First-principles data

Task: estimate the r2SCAN + spin-orbit coupling result for positive charge carriers (holes) in In2SeTe2 in I4_1md, #109.
Answer: Seebeck coefficient at 300 K (doping 1e+18 per cm³) 426 μV/K, Seebeck coefficient at 300 K (doping 1e+19 per cm³) 242 μV/K, Seebeck coefficient at 300 K (doping 1e+20 per cm³) 121 μV/K and Seebeck coefficient at 300 K (doping 1e+21 per cm³) 59 μV/K

Q: What does r2SCAN+rVV10 give for K2S3 in Cmc2_1, #36?
A: The theoretical non-polar reference's band gap is 0.15 eV.

Task: estimate the r²SCAN result for YSc2N3 in P-3m1.
Answer: highest phonon frequency 635 cm-1, mean phonon frequency 346 cm-1, Debye temperature of the mean phonon frequency 663 K, widest phonon gap 0 cm-1, zero point energy 64.3 meV/atom and isochoric specific heat at 298 K 0.532 J/(g K)

Q: What does r2SCAN+rVV10 give for MnTe2Zn in P-4m2, #115?
A: The mean phonon frequency (Zn) is 135 cm-1, the mean phonon frequency (Mn) is 161 cm-1 and the mean phonon frequency (Te) is 108 cm-1.